Relaxed structures from a DFT study of a Ga vacancy near the interface of Al2O3 on Ga-terminated GaAs(001)

They can include metastable forms and reference structures, such as a clean host or a free molecule. Learned potentials proposed many of the starting structures, and made any amorphous part.

A periodic cell (Al56As48Ga55H2O95, charge +2, net moment 1 μB), relaxed in r2SCAN:
256
Lattice="11.3358 0 0 0 11.3358 0 -0.0466 0.1965 31.2178" pbc="T T T"
Ga 8.663 8.702 0.155
Ga 2.577 8.822 0.228
Ga 8.16 2.741 0.253
O 1.713 4.078 0.28
Ga 5.794 5.508 0.314
Ga 0.132 11.251 0.309
Ga 5.267 0.469 0.487
Ga 2.861 2.898 0.988
As 9.818 4.291 1.388
As 1.259 7.152 1.483
As 7.065 7.269 1.494
As 4.105 10.054 1.719
As 9.895 10.058 1.746
As 1.331 1.326 1.93
As 6.964 1.461 1.884
As 4.369 4.448 1.955
Ga 8.464 5.746 2.909
Ga 11.223 2.974 2.986
Ga 2.694 5.843 3.034
Ga 5.614 8.601 3.005
Ga 11.292 8.534 3.051
Ga 8.45 0.044 3.195
Ga 5.698 2.968 3.325
Ga 2.786 11.346 3.303
As 9.851 1.561 4.511
As 1.327 4.351 4.457
As 9.847 7.124 4.455
As 4.165 7.225 4.467
As 7.004 9.96 4.541
As 4.206 1.514 4.624
As 7.136 4.434 4.569
As 1.324 9.918 4.59
Ga 11.262 0.095 5.913
Ga 2.733 2.952 5.947
Ga 5.588 5.804 5.896
Ga 11.271 5.753 5.909
Ga 8.446 8.534 5.923
Ga 5.627 0.072 5.988
Ga 8.475 2.951 5.972
Ga 2.787 8.572 5.985
As 4.193 4.376 7.327
As 9.863 9.996 7.322
As 1.339 1.49 7.355
As 7.046 1.524 7.36
As 9.881 4.35 7.375
As 1.35 7.155 7.358
As 6.997 7.165 7.367
As 4.191 10.004 7.383
Ga 8.466 0.076 8.747
Ga 5.592 2.943 8.755
Ga 11.272 2.905 8.78
Ga 8.426 5.75 8.776
Ga 2.816 5.815 8.799
Ga -0.009 8.632 8.796
Ga 5.559 8.565 8.825
Ga 2.735 11.373 8.812
As 4.186 1.505 10.146
As 1.379 4.335 10.122
As 9.844 7.196 10.145
As 7.049 10.009 10.142
As 9.871 1.465 10.188
As 7.003 4.342 10.196
As 4.08 7.289 10.285
As 1.446 9.914 10.29
Ga 5.649 0.104 11.529
Ga 11.285 5.756 11.495
Ga 2.755 2.914 11.553
Ga 8.407 2.861 11.627
Ga 5.567 5.836 11.604
Ga 8.441 8.606 11.593
Ga -0.003 11.388 11.643
As 4.16 4.342 12.923
As 9.898 4.311 12.906
As 1.376 1.538 13.027
As 6.99 7.251 13.017
As 9.876 9.983 13.028
As 6.992 1.452 13.091
As 1.265 7.053 13.067
As 4.337 10.11 13.062
Ga 8.495 5.763 14.234
Ga 2.881 0.177 14.431
Ga 5.49 2.948 14.397
Ga 11.286 2.99 14.437
Ga 2.805 5.693 14.441
Ga 11.308 8.611 14.491
Ga 8.437 11.311 14.5
Ga 5.559 8.591 14.592
As 6.996 4.446 15.553
As 9.88 1.494 15.781
As 9.84 7.043 15.804
As 1.595 9.965 15.76
As 1.365 4.319 15.944
As 4.004 7.202 15.874
As 4.126 1.655 15.979
As 7.089 9.956 16.08
Ga 8.231 2.904 16.887
Ga 0.231 0.191 16.974
Ga 5.619 5.822 17.037
Ga 5.822 0.407 17.233
Ga 0.17 5.987 17.327
Ga 8.208 8.009 17.354
Ga 2.379 2.721 17.623
Ga 2.627 8.612 17.737
O 7.006 1.787 17.863
O 6.659 7.154 17.938
O 0.893 7.697 17.891
H 5.023 4.742 17.994
O 1.294 1.234 18.178
O 8.711 3.714 18.436
O 11.173 10.407 18.414
O 4.311 8.404 18.621
O 4.782 11.258 18.684
Al 11.09 8.705 18.819
O 11.258 5.09 18.913
O 9.419 7.997 18.855
O 2.837 3.893 18.989
O 2.328 9.985 19.213
Al 7.538 2.431 19.497
Al 5.81 7.616 19.542
Al 1.114 11.291 19.569
Al 10.03 3.878 19.672
Al 4.049 9.758 19.791
Al 5.199 0.806 20.118
O 6.385 3.781 20.062
Al 4.382 4.053 20.095
Al 1.38 4.763 20.135
O 4.899 6.051 20.196
O 6.914 0.769 20.302
O 9.136 2.306 20.285
O 0.345 3.174 20.334
O 1.873 6.615 20.277
O 7.33 6.906 20.392
O 6.07 9.32 20.394
Al 8.87 7.683 20.589
O -0.027 8.605 20.588
O 4.344 2.245 20.706
Al 7.236 5.193 20.804
O 10.891 11.281 20.762
O 9.047 4.913 20.852
O 1.853 0.888 20.996
Al 3.458 6.699 21.039
O 3.854 8.444 21.147
O 8.728 9.366 21.104
Al 7.325 10.504 21.191
O 4.277 11.024 21.181
Al 9.735 1.131 21.346
O 3.061 4.66 21.268
Al 0.566 7.08 21.415
O 0.306 5.294 21.65
Al 10.391 9.808 21.598
Al 0.895 2.216 21.664
Al 3.377 1.194 21.838
O 9.883 7.134 22.049
O 8.563 0.244 22.215
Al 5.011 9.275 22.266
Al 9.989 5.258 22.397
O 6.752 5.202 22.516
O 10.764 1.852 22.611
O 2.169 2.734 22.813
O 6.463 10.329 22.828
O 3.539 6.557 22.907
Al 2.969 4.482 23.03
O 1.045 7.683 23.023
O 6.036 7.87 23.027
O 6.669 2.103 23.255
O 9.017 3.851 23.307
Al 5.385 6.184 23.323
O 10.746 9.692 23.328
O 3.983 0.841 23.467
Al 7.225 3.789 23.502
O 4.621 4.372 23.608
O 3.714 9.4 23.606
Al 7.657 0.344 23.751
Al 10.644 7.616 23.837
Al 2.639 7.914 23.805
Al 9.84 2.456 24.002
O 10.633 5.819 24.029
Al 7.141 8.848 24.087
O 1.486 0.688 24.284
Al 5.334 1.613 24.276
Al 0.374 10.669 24.48
Al 3.073 10.89 24.47
Al 1.537 2.566 24.619
O 2.026 4.436 24.56
O 8.242 10.185 24.559
O 8.769 7.804 24.683
O 8.756 1.393 24.839
O 11.156 3.081 24.961
O 1.754 9.687 25.028
O 5.286 6.281 25.077
O 6.42 0.493 25.213
O 6.804 4.205 25.15
Al 4.991 4.45 25.399
Al 10.867 4.8 25.405
O 4.673 2.645 25.514
O 2.32 7.178 25.478
Al 9.472 9.384 25.509
O 11.011 8.166 25.582
O 6.108 8.949 25.618
O 10.599 10.779 25.832
Al 2.242 5.455 26.019
O 3.982 11.388 25.951
Al 1.328 8.458 26.243
O 9.387 5.124 26.339
Al 5.844 7.329 26.342
Al 7.786 1.156 26.419
O 2.028 2.304 26.383
Al 5.645 10.515 26.37
Al 8.959 7.091 26.505
Al 3.704 1.729 26.608
Al 7.594 4.567 26.699
O 3.75 4.858 26.659
O 0.624 5.229 26.746
O 7.333 6.497 26.814
O 7.928 2.786 27.046
O 8.866 8.906 27.102
O 4.606 7.221 27.592
Al 10.537 11.089 27.559
O 6.668 11.497 27.622
O 9.068 0.68 27.814
Al 0.867 2.297 27.781
O 6.061 4.522 27.812
O 2.088 9.007 27.769
O 4.836 9.827 27.856
O 0.702 0.552 28.03
O 10.681 3.159 27.998
O 9.944 6.911 28.004
Al 10.409 5.168 28.101
O 4.353 1.682 28.225
Al 4.521 5.524 28.267
Al 9.019 2.658 28.435
Al 3.75 8.531 28.399
O 11.007 9.699 28.518
O 8.653 4.509 28.783
Al 9.657 8.544 28.758
Al 4.848 11.316 28.762
Al 1.427 10.353 28.913
O 1.855 2.825 29.143
O 3.088 5.332 29.186
Al 7.698 11.455 29.214
Al 6.974 4.869 29.293
O 3.033 11.282 29.301
Al 3.142 1.71 29.538
O 0.12 5.35 29.587
O 5.723 6.063 29.732
O 8.424 9.84 29.72
Al 1.724 4.56 29.813
O 8.292 1.846 29.889
O 3.525 8.46 30.084
O 6.014 11.452 30.094
H 10.771 0.968 30.41
O 9.787 7.726 30.479
O 1.177 10.142 30.71
O 6.9 4.225 30.933
O 3.933 1.964 31.074
Ga 10.861 6.265 31.123

A periodic cell (Al56As48Ga55H2O95, charge +2, net moment 1 μB), relaxed in r2SCAN:
256
Lattice="11.3358 0 0 0 11.3358 0 -0.0466 0.1965 31.2178" pbc="T T T"
Ga 8.653 8.697 0.146
Ga 8.152 2.741 0.241
Ga 2.57 8.819 0.222
O 1.704 4.081 0.274
Ga 5.782 5.503 0.303
Ga 0.123 11.249 0.295
Ga 5.263 0.469 0.479
Ga 2.854 2.898 0.977
As 9.807 4.29 1.361
As 1.249 7.149 1.459
As 7.053 7.266 1.471
As 4.096 10.056 1.696
As 9.886 10.055 1.727
As 1.328 1.324 1.904
As 6.957 1.46 1.866
As 4.361 4.443 1.939
Ga 8.453 5.739 2.881
Ga 11.212 2.969 2.953
Ga 2.681 5.84 3.007
Ga 11.285 8.53 3.027
Ga 5.604 8.604 2.978
Ga 8.44 0.042 3.171
Ga 5.692 2.965 3.305
Ga 2.779 11.344 3.28
As 1.312 4.346 4.424
As 9.839 7.114 4.423
As 4.15 7.227 4.432
As 9.837 1.565 4.475
As 7.133 4.428 4.539
As 6.993 9.957 4.513
As 4.197 1.509 4.596
As 1.318 9.914 4.558
Ga 5.577 5.802 5.847
Ga 11.246 0.092 5.866
Ga 2.72 2.949 5.908
Ga 8.473 2.954 5.946
Ga 11.262 5.748 5.882
Ga 8.436 8.526 5.882
Ga 5.615 0.069 5.959
Ga 2.773 8.565 5.958
As 1.316 1.487 7.309
As 7.042 1.524 7.329
As 4.173 4.385 7.277
As 1.338 7.146 7.333
As 6.987 7.154 7.322
As 9.861 9.983 7.275
As 9.873 4.345 7.361
As 4.181 9.998 7.353
Ga 8.465 0.062 8.685
Ga 5.574 2.954 8.686
Ga 8.424 5.765 8.746
Ga 11.281 2.909 8.754
Ga 2.809 5.811 8.773
Ga 5.53 8.525 8.777
Ga 11.318 8.632 8.768
Ga 2.687 11.35 8.758
As 4.119 1.55 10.058
As 1.375 4.332 10.113
As 9.837 7.198 10.135
As 7.08 9.952 10.069
As 9.899 1.402 10.161
As 6.938 4.376 10.165
As 4.056 7.282 10.261
As 1.442 9.891 10.265
Ga 5.603 0.084 11.239
Ga 8.539 3 11.393
Ga 11.271 5.748 11.478
Ga 2.748 2.934 11.56
Ga 5.532 5.872 11.642
Ga 8.455 8.605 11.602
Ga 0.03 11.359 11.676
As 4.163 4.334 12.946
As 9.88 4.297 12.926
As 1.405 1.539 13.039
As 6.992 7.283 13.031
As 1.237 7.022 13.081
As 9.875 9.983 13.053
As 6.653 1.111 13.349
As 4.842 10.624 13.367
Ga 8.48 5.776 14.239
Ga 11.309 2.983 14.444
Ga 2.815 5.713 14.444
Ga 2.93 0.313 14.54
Ga 5.429 2.962 14.498
Ga -0.015 8.605 14.496
Ga 8.464 11.248 14.609
Ga 5.711 8.67 14.69
As 7.007 4.44 15.563
As 1.645 9.976 15.738
As 9.896 1.504 15.796
As 9.848 7.037 15.816
As 4.033 7.272 15.828
As 1.381 4.328 15.956
As 4.107 1.734 16.143
As 7.189 9.935 16.251
Ga 8.249 2.911 16.903
Ga 0.255 0.184 16.972
Ga 5.612 5.851 17.012
Ga 5.843 0.413 17.281
Ga 0.182 5.986 17.33
Ga 8.241 7.962 17.412
Ga 2.36 2.739 17.677
Ga 2.644 8.626 17.739
O 7.032 1.794 17.879
H 4.949 4.793 17.944
O 0.92 7.697 17.886
O 6.669 7.126 17.961
O 1.277 1.238 18.199
O 8.72 3.733 18.446
O 11.189 10.388 18.4
O 4.32 8.405 18.624
O 4.785 11.26 18.714
Al 11.118 8.691 18.832
O 11.265 5.099 18.921
O 9.46 7.951 18.887
O 2.821 3.92 19.026
O 2.338 9.989 19.216
Al 7.538 2.439 19.513
Al 5.809 7.615 19.553
Al 1.113 11.288 19.576
Al 10.034 3.893 19.683
Al 4.062 9.761 19.801
Al 5.196 0.812 20.149
O 6.379 3.789 20.062
Al 4.378 4.063 20.125
Al 1.382 4.775 20.148
O 4.9 6.045 20.207
O 6.914 0.777 20.313
O 9.133 2.323 20.301
O 0.344 3.182 20.343
O 1.878 6.623 20.29
O 7.327 6.915 20.409
O 6.074 9.326 20.39
Al 8.877 7.671 20.61
O -0.002 8.619 20.602
O 4.338 2.253 20.725
O 10.885 11.284 20.747
Al 7.23 5.2 20.81
O 9.046 4.933 20.857
O 1.85 0.887 21.003
Al 3.462 6.698 21.058
O 8.735 9.362 21.096
O 3.869 8.443 21.152
Al 7.329 10.5 21.19
O 4.273 11.025 21.202
Al 9.735 1.135 21.345
O 3.064 4.673 21.295
Al 0.573 7.088 21.43
Al 10.393 9.815 21.598
Al 0.895 2.219 21.668
O 0.306 5.301 21.654
Al 3.367 1.2 21.858
O 9.894 7.141 22.06
O 8.569 0.237 22.212
Al 5.013 9.278 22.281
Al 9.992 5.261 22.405
O 6.75 5.201 22.521
O 10.767 1.847 22.612
O 2.172 2.731 22.818
O 6.469 10.329 22.827
O 3.545 6.566 22.925
O 1.051 7.684 23.037
O 6.04 7.87 23.033
Al 2.973 4.483 23.05
O 6.672 2.105 23.253
O 9.022 3.851 23.304
Al 5.388 6.185 23.337
O 10.752 9.697 23.326
O 3.985 0.845 23.48
Al 7.23 3.79 23.505
O 4.624 4.374 23.624
O 3.719 9.402 23.616
Al 7.659 0.34 23.748
Al 10.648 7.617 23.844
Al 2.642 7.919 23.823
Al 9.841 2.453 24.002
O 10.637 5.82 24.034
Al 7.147 8.843 24.094
O 1.489 0.685 24.287
Al 5.341 1.617 24.281
Al 0.377 10.666 24.482
Al 3.076 10.891 24.48
Al 1.537 2.562 24.624
O 2.018 4.435 24.567
O 8.247 10.182 24.556
O 8.771 7.802 24.683
O 8.757 1.39 24.834
O 11.157 3.076 24.962
O 1.757 9.683 25.032
O 5.295 6.281 25.089
O 6.422 0.489 25.208
O 6.815 4.208 25.15
Al 5.004 4.45 25.416
Al 10.872 4.796 25.406
O 4.686 2.644 25.525
O 2.318 7.177 25.489
Al 9.474 9.384 25.512
O 11.011 8.169 25.584
O 6.114 8.949 25.622
O 10.6 10.78 25.83
Al 2.241 5.454 26.027
O 3.985 11.388 25.958
O 9.39 5.124 26.334
Al 1.326 8.457 26.252
Al 7.788 1.152 26.416
O 2.032 2.302 26.384
Al 5.852 7.331 26.352
Al 5.648 10.515 26.374
Al 8.962 7.09 26.504
Al 3.709 1.73 26.612
Al 7.603 4.566 26.703
O 3.748 4.854 26.659
O 0.623 5.224 26.749
O 7.339 6.497 26.822
O 7.927 2.782 27.039
O 8.863 8.905 27.1
O 4.604 7.221 27.59
Al 10.538 11.091 27.558
O 6.673 11.494 27.615
O 9.07 0.681 27.809
Al 0.866 2.297 27.78
O 6.054 4.52 27.797
O 2.09 9.008 27.771
O 4.838 9.825 27.856
O 0.703 0.552 28.026
O 10.678 3.157 27.994
O 9.95 6.911 27.998
Al 10.408 5.168 28.096
O 4.355 1.68 28.228
Al 4.513 5.526 28.264
Al 9.018 2.653 28.428
Al 3.751 8.529 28.4
O 11.007 9.696 28.509
O 8.642 4.508 28.764
Al 9.656 8.543 28.756
Al 4.839 11.311 28.765
Al 1.426 10.352 28.911
O 1.855 2.827 29.139
O 3.071 5.344 29.171
Al 7.694 11.453 29.21
Al 6.963 4.865 29.281
O 3.029 11.282 29.299
Al 3.139 1.711 29.536
O 0.112 5.346 29.581
O 5.709 6.055 29.72
O 8.422 9.839 29.711
Al 1.718 4.563 29.809
O 8.286 1.845 29.88
O 3.529 8.457 30.084
O 6.012 11.447 30.088
H 10.76 0.962 30.394
O 9.779 7.723 30.47
O 1.169 10.138 30.701
O 6.891 4.222 30.92
O 3.935 1.967 31.066
Ga 10.853 6.261 31.116

A periodic cell (Al56As48Ga55H2O95, charge +2, net moment 1 μB), relaxed in r2SCAN:
256
Lattice="11.3358 0 0 0 11.3358 0 -0.0466 0.1965 31.2178" pbc="T T T"
Ga 8.668 8.705 0.166
Ga 2.577 8.825 0.236
Ga 8.164 2.74 0.261
O 1.724 4.084 0.283
Ga 5.798 5.506 0.326
Ga 0.135 11.254 0.32
Ga 5.27 0.471 0.492
Ga 2.868 2.902 0.993
As 9.824 4.289 1.401
As 1.266 7.15 1.493
As 7.074 7.266 1.501
As 4.113 10.055 1.726
As 9.903 10.057 1.756
As 1.344 1.327 1.935
As 6.972 1.458 1.891
As 4.378 4.443 1.966
Ga 8.474 5.746 2.923
Ga 11.237 2.971 2.997
Ga 2.709 5.844 3.045
Ga 5.624 8.599 3.012
Ga 11.306 8.537 3.062
Ga 8.461 0.043 3.206
Ga 5.711 2.967 3.337
Ga 2.794 11.345 3.312
As 9.868 1.557 4.523
As 1.343 4.347 4.468
As 9.861 7.122 4.467
As 4.18 7.225 4.478
As 4.221 1.511 4.635
As 7.149 4.433 4.584
As 1.341 9.914 4.603
As 7.019 9.956 4.551
Ga 11.284 0.09 5.928
Ga 5.602 5.808 5.911
Ga 11.289 5.75 5.918
Ga 8.463 8.532 5.935
Ga 5.646 0.072 5.996
Ga 8.494 2.949 5.982
Ga 2.752 2.952 5.96
Ga 2.808 8.571 5.998
As 4.215 4.374 7.345
As 9.881 9.994 7.337
As 1.359 1.489 7.371
As 7.068 1.52 7.368
As 9.905 4.345 7.384
As 1.376 7.147 7.366
As 7.019 7.162 7.384
As 4.216 10.002 7.394
Ga 2.794 0.06 8.825
Ga 8.488 0.078 8.762
Ga 5.62 2.938 8.768
Ga 11.296 2.906 8.798
Ga 8.455 5.745 8.789
Ga 2.806 5.786 8.819
Ga 0 8.6 8.801
Ga 5.61 8.597 8.842
As 4.241 1.501 10.174
As 9.893 1.467 10.199
As 1.383 4.329 10.163
As 7.041 4.328 10.2
As 9.889 7.165 10.163
As 7.076 10.033 10.175
As 4.148 7.247 10.261
As 1.427 9.96 10.262
Ga 2.779 2.893 11.558
Ga 8.44 2.859 11.643
Ga 0.019 5.793 11.596
Ga 5.612 5.813 11.61
Ga 8.5 8.612 11.569
Ga 5.642 11.406 11.626
Ga 0.014 11.401 11.671
As 1.477 7.254 12.833
As 4.176 9.933 12.815
As 4.179 4.341 12.932
As 9.936 4.3 12.908
As 7.054 7.246 12.987
As 9.925 9.959 13.05
As 1.43 1.506 13.062
As 7.033 1.455 13.089
Ga 8.535 5.757 14.234
Ga 2.699 5.734 14.324
Ga 5.509 2.931 14.393
Ga -0.003 2.989 14.437
Ga 0.056 8.498 14.423
Ga 5.619 8.745 14.41
Ga 3.007 11.416 14.373
Ga 8.481 11.312 14.491
As 7.041 4.416 15.542
As 4.238 7.118 15.599
As 1.673 9.885 15.742
As 9.946 1.468 15.779
As 9.856 7.049 15.809
As 1.395 4.344 15.941
As 4.137 1.63 15.955
As 7.101 9.968 16.047
Ga 8.279 2.871 16.88
Ga 0.301 0.15 16.96
Ga 5.675 5.798 17.02
Ga 5.837 0.41 17.211
Ga 0.161 5.979 17.326
Ga 8.187 8.022 17.328
Ga 2.399 2.718 17.606
O 7.031 1.776 17.852
O 6.645 7.155 17.933
O 0.867 7.705 17.928
Ga 2.51 8.735 17.855
H 4.965 4.78 17.951
O 1.317 1.221 18.18
O 8.719 3.705 18.433
O 11.202 10.393 18.414
O 4.235 8.391 18.538
O 4.785 11.268 18.667
Al 11.032 8.7 18.828
O 11.256 5.087 18.919
O 9.374 8.001 18.859
O 2.836 3.885 18.991
O 2.343 10.025 19.284
Al 7.541 2.435 19.483
Al 5.785 7.598 19.525
Al 1.098 11.309 19.591
Al 10.026 3.879 19.677
Al 4.117 9.764 19.758
O 6.372 3.777 20.044
Al 5.196 0.822 20.102
Al 4.362 4.053 20.098
Al 1.369 4.762 20.139
O 4.869 6.029 20.17
O 6.909 0.777 20.292
O 9.126 2.316 20.298
O 0.339 3.17 20.345
O 1.859 6.623 20.288
O 6.073 9.333 20.279
O 7.292 6.898 20.4
Al 8.833 7.676 20.593
O 11.279 8.604 20.593
O 4.33 2.244 20.709
O 9.03 4.919 20.848
Al 7.219 5.182 20.803
O 10.87 11.28 20.758
O 1.838 0.888 21.023
Al 3.447 6.691 21.037
O 3.916 8.425 21.101
O 8.701 9.359 21.107
Al 7.303 10.502 21.161
O 4.295 11.02 21.17
O 3.04 4.659 21.276
Al 9.72 1.135 21.351
Al 0.543 7.081 21.417
O 0.285 5.296 21.65
Al 10.361 9.81 21.602
Al 0.885 2.223 21.685
Al 3.379 1.172 21.829
O 9.853 7.132 22.054
O 8.546 0.237 22.207
Al 4.98 9.274 22.289
Al 9.968 5.259 22.398
O 6.726 5.192 22.513
O 10.749 1.847 22.62
O 2.145 2.747 22.837
O 6.444 10.314 22.798
O 3.52 6.572 22.904
Al 2.941 4.48 23.04
O 1.019 7.682 23.027
O 6.016 7.868 23.025
O 6.648 2.099 23.253
O 8.998 3.849 23.304
Al 5.363 6.181 23.326
O 10.726 9.695 23.329
O 3.966 0.83 23.464
Al 7.207 3.785 23.504
O 4.595 4.382 23.612
O 3.673 9.399 23.591
Al 7.641 0.342 23.742
Al 10.617 7.614 23.84
Al 2.606 7.908 23.818
Al 9.823 2.458 24.007
O 10.613 5.817 24.031
Al 7.13 8.838 24.084
O 1.468 0.688 24.295
Al 5.315 1.606 24.276
O 8.223 10.181 24.549
Al 0.353 10.668 24.483
Al 3.045 10.892 24.474
Al 1.518 2.571 24.632
O 2.002 4.448 24.574
O 8.75 7.803 24.682
O 8.738 1.389 24.834
O 11.137 3.083 24.969
O 1.732 9.683 25.033
O 5.272 6.282 25.079
O 6.403 0.486 25.206
O 6.788 4.203 25.151
Al 4.976 4.45 25.401
Al 10.857 4.803 25.41
O 4.653 2.642 25.509
O 2.3 7.179 25.489
Al 9.45 9.385 25.512
O 10.989 8.164 25.585
O 6.091 8.948 25.612
O 10.578 10.778 25.834
O 3.966 11.387 25.947
Al 2.228 5.457 26.038
O 9.373 5.127 26.34
Al 5.833 7.329 26.343
Al 1.304 8.458 26.254
Al 7.774 1.153 26.418
O 2.014 2.306 26.391
Al 5.632 10.514 26.371
Al 8.947 7.089 26.511
Al 3.69 1.727 26.611
Al 7.582 4.566 26.702
O 3.741 4.857 26.662
O 0.607 5.233 26.757
O 7.32 6.497 26.813
O 7.918 2.784 27.043
O 8.848 8.904 27.105
O 4.598 7.222 27.595
Al 10.527 11.089 27.562
O 6.662 11.493 27.616
O 9.058 0.681 27.814
Al 0.856 2.296 27.792
O 6.049 4.519 27.815
O 2.077 9.007 27.773
O 4.822 9.828 27.855
O 0.692 0.55 28.033
O 10.67 3.158 28.003
O 9.93 6.91 28.011
Al 10.397 5.169 28.11
O 4.344 1.678 28.225
Al 4.51 5.526 28.273
Al 9.008 2.656 28.435
Al 3.74 8.53 28.401
O 10.997 9.695 28.515
O 8.639 4.507 28.778
Al 9.645 8.544 28.766
Al 4.834 11.312 28.769
Al 1.417 10.352 28.92
O 1.85 2.827 29.149
O 3.059 5.352 29.166
Al 7.69 11.454 29.216
Al 6.961 4.862 29.298
O 3.023 11.284 29.306
Al 3.136 1.712 29.544
O 0.106 5.346 29.597
O 5.705 6.049 29.741
O 8.42 9.84 29.724
Al 1.715 4.564 29.817
O 8.284 1.846 29.89
O 3.523 8.468 30.088
O 6.008 11.45 30.093
H 10.774 0.969 30.419
O 9.788 7.728 30.485
O 1.171 10.138 30.715
O 6.905 4.225 30.94
O 3.939 1.967 31.074
Ga 10.86 6.268 31.136
